## O-vacancy defect near the Al-doped HfO$_{2}$/SiO$_{2}$/Si(001) interfaces, 0.2 Å into the amorphous HfO2 from interface 3, the second interface of SiO2 with HfO2, total charge 0, reaction: the O vacancy + H2 → 2 H on its cations
HISS results
remark: one path at one site in one model; not checked against measurements
forward barrier: 0.41 eV
reverse barrier: 0.49 eV
reaction energy (final less initial state): -0.08 eV

## Si dangling bond backed by two O and one Si near the SiO$_{2}$/Si(111) interface, 1.4 Å into the amorphous SiO2 from interface 1, total charge 0, reaction: Si-H + HF → Si-F + H2
HISS results
remark: one path at one site in one model; an end point may not be fully relaxed; not checked against measurements
forward barrier: 1.16 eV

## near-interface Ge dangling bond with two Si and one Ge back-bonds at SiO$_{2}$ on strain-relaxed Si$_{0.5}$Ge$_{0.5}$(001), 0.5 Å into the Si0.5Ge0.5 from interface 2, total charge 0, reaction: Ge• + HCl → Ge-Cl + H
LC-ωPBE results
remark: one path at one site in one model; a route with other bond changes is lower; the released atom ends up bonded, not free; not checked against measurements
forward barrier: 1.11 eV
reverse barrier: 1.69 eV

## unsaturated bond on a C atom bonded to three Si atoms, close to the interface of SiO$_{2}$ on 4H-SiC(1$\bar{1}$00), 1.2 Å into the 4H-SiC from interface 2, total charge 0, reaction: C• + H2 → C-H + H
DFT (r2SCAN) results
remark: one path at one site in one model; the same calculation in HSE06 missed its lab check
forward barrier: 0.75 eV
reverse barrier: 0.48 eV
reaction energy (final less initial state): 0.27 eV

## As3≡Ga• dangling bond near the HfO$_{2}$/GaAs(110) interface, 1.0 Å into the GaAs from interface 2, the lower (110) face of GaAs against HfO2, total charge 0, reaction: Ga• + H2O → Ga-OH + H
DFT (r2SCAN) results
remark: one path at one site in one model; the released atom ends up bonded, not free; the reactants have a lower arrangement; not checked against measurements
forward barrier: 0.41 eV
reaction energy (final less initial state): -0.46 eV

## O vacancy near the interface of SiO$_{2}$ on polar Al$_{0.25}$Ga$_{0.75}$N surfaces, 3.0 Å into the amorphous SiO2 from interface 1, the metal face, (0001), of Al0.25Ga0.75N against SiO2, total charge 0, reaction: Si-Si + H2 → Si-H + H-Si
HISS results
remark: one path at one site in one model; an end point may not be fully relaxed; not checked against measurements
forward barrier: 0.64 eV
reverse barrier: 2.18 eV
reaction energy (final less initial state): -1.54 eV

## SiO$_{2}$/GaN(1$\bar{1}$00) interface with a nearby oxygen vacancy, 0.7 Å into the amorphous SiO2 from interface 1, total charge 0, reaction: the O vacancy + H2 → 2 H on its cations
RPBE results
remark: one path at one site in one model; an end point may not be fully relaxed; more than one step, with one saddle converged; not checked against measurements
forward barrier: 1.62 eV

## arsenic dangling bond backed by two gallium atoms in the vicinity of the interface of Al<sub>2</sub>O<sub>3</sub> with arsenic-terminated GaAs(001), 0.7 Å into the GaAs from interface 1, the upper As-terminated (001) face of GaAs against Al2O3, total charge 0, reaction: among the atoms of As• + NH3, a step that breaks As-As, Al-N and N-H and forms As-N, As-H and Al-N
hybrid DFT (HSE06) results
remark: one path at one site in one model; a more direct path may be much lower; the dangling bond's spin starts on another atom; more than one step, with one saddle converged; not checked against measurements
forward barrier: 2.68 eV
reverse barrier: 1.92 eV

## a Ge dangling bond (backed by two Ge and one O) near the interface of HfO2 on Ge(001), 0.4 Å into the Ge from interface 2, the lower (001) face of Ge against HfO2, total charge 0, reaction: Ge• + H2O → Ge-OH + H
DFT (r2SCAN) results
remark: one path at one site in one model; the start was held apart, and is no minimum; the released atom ends up bonded, not free; may include a change elsewhere in the stack; more than one step, with one saddle converged; the path dips below its start; not checked against measurements
forward barrier: 0.79 eV

## a Si dangling bond (backed by two Si and one O) near the interface of Al2O3 on Si(001), 0.6 Å into the Si from interface 2, the lower (001) face of Si against Al2O3, total charge 0, reaction: Si• + HCl → Si-Cl + H
RPBE results
remark: one path at one site in one model; the released atom ends up bonded, not free; an end point may not be fully relaxed; the climb out of an intermediate well exceeds this barrier; more than one step, with one saddle converged; the path dips below its start; not checked against measurements
forward barrier: 0.32 eV

## Ge dangling bond (back-bonds to two Ge and one Si) near the interface of SiO$_{2}$ on strain-relaxed Si$_{0.25}$Ge$_{0.75}$(001), 0.5 Å into the Si0.25Ge0.75 from interface 2, total charge 0, reaction: Ge• + NH3 → Ge-NH2 + H
DFT (r2SCAN) results
remark: one path at one site in one model; the bonds that change differ from those named; the released atom ends up bonded, not free; the reactants have a lower arrangement; not checked against measurements
forward barrier: 0.97 eV
reaction energy (final less initial state): 0.56 eV

## an N dangling bond (backed by three Al) near the interface of Al2O3 on Al0.25Ga0.75N(0001), 1.1 Å into the Al0.25Ga0.75N from interface 2, the N face, (000-1), of Al0.25Ga0.75N against Al2O3, total charge 0, reaction: N-H → bare N + H on a nearby anion
DFT (r2SCAN) results
remark: one path at one site in one model; not checked against measurements
forward barrier: 1.58 eV
reverse barrier: 0.34 eV
reaction energy (final less initial state): 1.24 eV

## a regular Al-O bond near the interface of Al2O3 on As-terminated In0.5Ga0.5As(001), 1.7 Å into the amorphous Al2O3 from interface 1, the upper As-terminated (001) face of In0.5Ga0.5As against Al2O3, total charge 0, reaction: Al-O + H2 → Al-H + H-O
r2SCAN+rVV10 results
remark: one path at one site in one model; may include a change elsewhere in the stack; not checked against measurements
forward barrier: 0.96 eV
reverse barrier: 1.52 eV
reaction energy (final less initial state): -0.56 eV

## Ge dangling bond back-bonded to three Si atoms near the SiO$_{2}$/relaxed Si$_{0.75}$Ge$_{0.25}$(001) interface, 0.5 Å into the Si0.75Ge0.25 from interface 2, total charge 0, reaction: Ge• + HF → Ge-F + H
r2SCAN+rVV10 results
remark: one path at one site in one model; not checked against measurements
forward barrier: 1.91 eV
reverse barrier: 0.37 eV
reaction energy (final less initial state): 1.54 eV

## interface-adjacent O vacancy for o-HfO$_{2}$(100) on a-SiO$_{2}$, 1.9 Å into the amorphous SiO2 from interface 1, total charge 0, reaction: Si-Si + H2 → Si-H + H-Si
hybrid DFT (HSE06) results
remark: one path at one site in one model; may include a change elsewhere in the stack; not checked against measurements
forward barrier: 2.41 eV

## a Si dangling bond (backed by two Si and one O) near the interface of HfO2 on Si(001), 0.4 Å into the Si from interface 1, the upper (001) face of Si against HfO2, total charge 0, reaction: Si-H + H′2 → Si-H′ + HH′
DFT (r2SCAN) results
remark: one path at one site in one model; the same calculation in HSE06 missed its lab check
forward barrier: 2.05 eV

## regular silicon–oxygen bond near the interface of HfO$_{2}$/SiO$_{2}$ on Si$_{0.75}$Ge$_{0.25}$(001) strained to silicon, 0.5 Å into the amorphous SiO2 from interface 1, the upper (001) face of Si0.75Ge0.25 against SiO2, total charge 0, reaction: Si-O + HCl → Si-Cl + H-O
r2SCAN+rVV10 results
remark: one path at one site in one model; not checked against measurements
forward barrier: 0.71 eV
reverse barrier: 0.66 eV
reaction energy (final less initial state): 0.04 eV

## an N dangling bond (backed by two Ga and one Al) near the interface of Si3N4 on the polar faces of Al0.25Ga0.75N, 1.0 Å into the Al0.25Ga0.75N from interface 2, the N face, (000-1), of Al0.25Ga0.75N against Si3N4, total charge 0, reaction: N-H → bare N + H on a nearby anion
HISS results
remark: one path at one site in one model; the bonds that change differ from those named; not checked against measurements
forward barrier: 0.86 eV
reverse barrier: 1.25 eV
reaction energy (final less initial state): -0.39 eV